Computed values

Crystal, Case, Functional, Transverse strain in the plane [%]
Pt3TeSSe4, "nanosheet, +0.8% uniaxial strain along the shortest lattice vector", DFT-PBEsol, -0.217
lead oxide (PbO), "nanosheet, uniaxial strain of +1.2% in the sheet plane, transverse to the shortest primitive vector", DFT-r2SCAN, -0.305
W3S4Se2, "sheet, -1.5% uniaxial strain along a shortest lattice vector", DFT-PBEsol, 0.288
hafnium vanadium sulfide (HfVS4), "nanosheet, uniaxial strain of -1.6% in the sheet plane, transverse to the shortest primitive vector", DFT-PBE, 0.300
ZrPtS4, "sheet, +0.8% uniaxial strain along a shortest lattice vector", DFT-PBE, -0.161
SnGeBi4Te8, "nanosheet, uniaxial strain of +1% in the sheet plane, transverse to the shortest primitive vector", DFT-PBEsol, -0.235
TiPt2S2Se4, "nanosheet, +2% uniaxial strain along the shortest lattice vector", DFT-r2SCAN, -0.488
niobium tin molybdenum sulfide (Nb2SnMoS8), "nanosheet, +1.6% uniaxial strain along the shortest lattice vector", DFT-PBE, -0.603